Calculated properties

At the PBEsol ΔSCF on r2SCAN+rVV10 geometries level, an Al atom (in CH3AlCl; bonded to C and Cl, and to 3 Ru of the surface) of reacted AlMeCl2 (split into CH3AlCl (on Ru) and Cl (on Ru)) on adsorbate-free Ru(0001) (0.99 nm⁻² coverage) (remark: not checked against measurements; other products may be lower) shows a core-level Al 2p3/2 binding-energy shift (relative to Al bonded to C and 2 Cl in gaseous AlMeCl2, after adding the adsorbate-free surface's work function) of -3.74 eV.
At the LAK on r2SCAN geometries level, an O atom (bonded to 1 In and 2 Ga; 2.95 Å from the defect) at an O vacancy holding two H (charge 0; as two H on metals; the missing O was bonded to 1 In and 3 Zn; nearest metals Zn at 1.9 Å, In at 2.0 Å, Zn at 2.1 Å, Zn at 2.9 Å and Zn at 3.1 Å) in low-density a-InGaZnO4 model with ρ = 4.75 g·cm⁻³ (remark: such values missed their lab check; a learned potential made the glass) shows a ¹⁷O quadrupolar coupling constant C_Q of 5.74 MHz.
At the one-shot HSE06 on r2SCAN+rVV10 orbitals and geometries level, an isolated TiO2(001) slab of 6 cation layers cleaved from bulk anatase (I41/amd) (double-sided adsorption, 3 HCl per side per (2×2) cell of 57 Å²) (remark: not checked against measurements; sensitive to the arrangement of H) shows a change in ionization potential relative to the bare film (from the bulk VBM, averaged over both surfaces) of 1.23 eV.
According to optB88-vdW//rev-vdW-DF2, Mo((CH3)3CN)(N(CH3)2)2 adsorbed on Si-terminated Mo3Si(110) (remark: the same calculation in rev-vdW-DF2 missed its lab check) has a formation energy w.r.t. Mo(s) + CH4(g) + NH3(g) + H2(g) of 4.52 eV.
According to HSE, an N vacancy near the interface of pseudomorphic Al0.25Ga0.75N on GaN(0001) (6.1 Å into the Al0.25Ga0.75N from interface 1, the Ga face, (0001), of GaN against Al0.25Ga0.75N, at a site bonded to 1 Al + 3 Ga) (remark: one site in one model) has a net spin polarization N↑ − N↓ in charge state +3 of 0.00 μB and a nearest Ga–Ga spacing across the vacancy for q = +3 of 3.92 Å.
At the GGA-PBEsol level, the band of the Si-H stretch of SiH2 bonded to C and Si (2 modes per cell) at the reacting site after the step SiH3CH3(g) → SiH2CH3* + H* (at two bonded surface atoms (bare Si and bare Si)) on otherwise H-terminated Si(110) (in-plane cell area of 1.3 nm²) (remark: not checked against measurements; the product may have lower forms; rough, from few k-points) shows an IIR per cell (in-plane, x + y) of 320 km/mol.
According to scalar-relativistic CCSD(T), a pair of neutral N and Ni atoms in vacuum (lowest electronic state found, unrestricted calculation) (remark: unlike r2SCAN's) has a number of excess majority-spin electrons at a distance of 1.3 Å of 1 and a number of excess majority-spin electrons at a distance of 1.4 Å of 1.
At the scalar-relativistic Hartree-Fock level, a pair of neutral Ar and Y atoms in vacuum (lowest state found, referenced to the free atoms) (remark: not checked against measurements) shows a pair potential V(r) at r = 2 Å of 4.773 eV, a pair potential V(r) at r = 2.2 Å of 2.496 eV, a pair potential V(r) at r = 2.4 Å of 1.398 eV, a pair potential V(r) at r = 2.6 Å of 0.870 eV, a pair potential V(r) at r = 2.8 Å of 0.595 eV and a pair potential V(r) at r = 3 Å of 0.425 eV.
At the rev-vdW-DF2 level, the Cu(110) slab with a single Ge-for-Cu substitution at 3.7 Å depth (remark: this method missed its lab check on pure metals) shows a substitution energy of Ge for Cu relative to bulk Ge and bulk Cu of 0.06 eV.
According to PBE0-D3(BJ)//ωB97X-D3(BJ), gaseous CuEt (name: ethylcopper) (remark: not checked against measurements) has a vertical ionization energy of 8.23 eV, an IE_ad of 7.98 eV, a vertical first electron affinity of 0.36 eV, an EA_ad of 0.41 eV and a vertical detachment energy (VDE) of the anion of 0.43 eV.
At the HSE06 on r2SCAN geometries level, a Ga atom (neighbours O at 1.88, 1.89, 1.95, 1.95 and 2.07 Å; nearest metal Ga at 2.84 Å; 4.44 Å from the defect) at an O vacancy holding one H (charge 0; as H on metal; the missing O was bonded to 3 Ga; nearest metals Ga at 1.9 Å, Ga at 2.0 Å, Ga at 3.0 Å, Ga at 3.0 Å and Ga at 3.0 Å) in Ga2O3 (amorphous) (remark: not checked against measurements; a learned potential made the glass; this method's Ga and In couplings were 30 to 70% too small in two measured radicals; the isotropic part lacks core polarization; this form is never the stable one in HSE06) shows a ⁶⁹Ga Fermi-contact hyperfine constant of 84.0 MHz, a smallest-magnitude principal value of the ⁶⁹Ga hyperfine tensor of 82.0 MHz, an intermediate-magnitude ⁶⁹Ga A-tensor principal component of 82.0 MHz and a principal ⁶⁹Ga HFCC (largest in magnitude) of 88.0 MHz.
At the binary-encounter-Bethe (BEB) theory on Hartree-Fock orbitals with an ωB97M-V threshold level, gaseous LaCl3(SMe2) (name: trichloro(dimethyl sulfide)lanthanum) (remark: not checked against measurements; Hartree-Fock's electronic state may differ from DFT's) shows a total electron ionization cross section at 100 eV of 22.0 Å², a total electron ionization cross section at 200 eV of 17.1 Å², a total electron ionization cross section at 500 eV of 9.80 Å² and a total electron ionization cross section at 1000 eV of 5.88 Å².
According to r2SCAN+rVV10, brookite-phase TiO2 with 1 strontium substituted for titanium and 1 oxygen vacancy for every 8 formula units (relaxed to zero stress, lowest-energy configuration sampled, SG P1) (remark: not checked against measurements; the brookite cell is partly reconstructed; the brookite cell's phonons weren't tested) has a length of the shortest cell axis of 5.281 Å, a length of the intermediate cell axis of 5.500 Å, a maximum lattice parameter of 9.601 Å, a cell volume divided by the number of formula units of 34.77 Å³ and a largest deviation of an atom from its ideal position of 1.23 Å.
At the rev-vdW-DF2//r2SCAN+rVV10 level, SiHMe3 adsorbed on 4H-SiC(0001), with one OH on each top Si atom (molecular adsorption, coverage 1.02 nm⁻²) (remark: not checked against measurements; an idealized termination) shows an adsorption energy, defined as E(adsorbate/surface) − E(surface) − E(free adsorbate) of -0.30 eV.
According to optB88-vdW//rev-vdW-DF2, MoOBr2* → MoBr2* + O* on Mo(111) (remark: the same calculation in rev-vdW-DF2 missed its lab check) has a forward activation barrier from the adsorbed reactant of 0.51 eV.
According to r²SCAN, ruthenium at the coincidence-lattice interface of iridium (111) with the oxygen-terminated (0001) face of α-quartz SiO2 (A = 0.83 nm² per solute, coincidence lattice of 13:4 surface meshes, azimuthal rotation 13.9°, SiO2 strained by -0.4% and -0.4%) (remark: not checked against measurements; an idealized interface, with no sites tried inside the SiO2; the partner has distorted) has a solute segregation energy to the lowest-energy site from a substitutional site in bulk Ir (negative if bound) of -0.39 eV.
At the r²SCAN level, an O atom (bonded to 3 In and 1 Ga; 3.44 Å from the defect) at interstitial H (charge +1; as a hydroxyl; nearest metals In at 2.6 Å, In at 2.6 Å, In at 2.7 Å, Ga at 2.8 Å and In at 3.0 Å) in amorphous mixed oxide of indium, gallium and zinc in the atomic proportions 4:2:3 (remark: such values missed their lab check; a learned potential made the glass) shows a ¹⁷O quadrupolar coupling constant C_Q of 2.33 MHz and a quadrupolar asymmetry of 0.40.
At the HSE level, RbTe2O6 in Fd-3m, cubic (r2SCAN-relaxed structure) (remark: its Fermi surface is small, so slight doping could change this greatly) shows a Fermi velocity averaged over the Fermi surface of 7.08 ×10⁵ m/s.
According to rev-vdW-DF2, the H2O adsorbate on an ε-TaN(10-11) slab with N termination (remark: this method missed its lab check on binding energies) has a harmonic free energy of adsorption at 10 Pa and 200 °C of -0.14 eV, a harmonic free energy of adsorption at 10 Pa and 300 °C of 0.09 eV and a harmonic free energy of adsorption at 10 Pa and 400 °C of 0.31 eV.
According to HSE06 on r2SCAN+rVV10 geometries, Pca21-phase ZrO2 doped with 3.12% La and 3.12% Ga (cation-site basis) and containing 1.56% compensating O vacancies (O-site basis) (0 GPa, one Zr30LaGaO63 quasirandom supercell, spatially uniform +P to −P switching, cross-plane oxygen motion through Pbcm) (remark: not checked against measurements) has an energy barrier for polarization reversal of 148.5 meV per formula unit.
At the LDA level, polar orthorhombic (Pca21) Hf0.5Zr0.5O2 with Gd on 6.25% of the cation sites and compensating vacancies on 1.56% of the O sites ((001) film at -1% biaxial strain, one quasi-random Hf15Zr15Gd2O63 cell, uniform polarization reversal with the polar and spacer layers swapping roles) (remark: the same calculation in r2SCAN+rVV10 missed its lab check; real films switch at far lower fields) shows an Ec (intrinsic, max. path slope, forward) of 9.7 MV/cm and a backward intrinsic coercive field (maximum-slope estimate from the switching path) of 6.3 MV/cm.
At the r²SCAN level, interfacial Au in the Cu(111)/Si3N4(0001) coincidence interface (beta polymorph of Si3N4) (A = 0.50 nm² per solute, coincidence lattice of 9:1 surface meshes, azimuthal rotation 0°, Si3N4 strained by -0.3% and -0.3%) (remark: this method missed its lab check; an idealized interface, with no sites tried inside the Si3N4; may not be fully relaxed; the conductor would break within itself first; the fracture surfaces are metastable; includes a transfer of charge that parted faces wouldn't have) shows a solute-induced change in the work of separation per solute atom in the Rice-Wang model, solute on the Si3N4 side after fracture (negative = embrittling) of 0.98 eV and a ΔW_sep (solute on the Si3N4 fracture surface) of 0.32 J/m².
According to ωB97X-D3(BJ), the transition state of the gas-phase protolysis CoCp2 + N2H4 → Co(NH2NH)Cp + CpH (on the doublet surface) has a modulus of the imaginary frequency ω‡ of 617 cm-1, a sum of Hirshfeld charges on the atoms of the first reactant of 0.05 e and a spin density summed over the first reactant's atoms of 1.03.
At the r²SCAN level, In2O3 (cubic, Ia-3) with a substitutional Zr content of 9.5×10²⁰/cm³ (3.12% of In lattice sites) (ordered array of neutral impurities, 6 nearest-neighbor O, pure host's r2SCAN lattice, local symmetry 2, spin-orbit coupling neglected) (remark: not checked against measurements; another form is close in energy, and other methods may prefer it) shows a Fermi energy measured from the bottom of the conduction band of 1.162 eV.